compound & space group & theory & shear modulus μ [GPa] & E [GPa] \\
\hline
Cs2TlSb7 & P-1 & r2SCAN+rVV10 & 3 & 7 \\
Cs(OF2)(PF6) & P21/c, #14 & r2SCAN+rVV10 & 4 & 12 \\
CaRuIr & Imma & r2SCAN & 52 & 140 \\
KAu2In3 & P6/mmm, #191 & PBEsol & 17 & 46 \\